Computed values

PBEsol+D3 gives AlCu3CdMg (space group P63mc, hexagonal) (remark: doubtful: it includes the strain energy of another functional's geometry) a formation energy of -0.17 eV/atom. LC-ωPBE predicts that oxygen (space group P41212, tetragonal) has a magnetic moment of 1.00 μB/atom. PET-OMat-S (machine-learned potential) predicts that VZnO3 (space group R-3, rhombohedral) has an elastic constant C44 of 37.39 GPa, a Poisson's ratio (Hill average) of 0.358, a longitudinal speed of sound in a polycrystal of 6.649 km/s, a transverse speed of sound in a polycrystal of 3.125 km/s and an elastic Debye temperature of 476.5 K. MS1 gives PdFeSe4 (space group C2/m, monoclinic) (spins parallel) a magnetic moment of 0.18 μB/atom.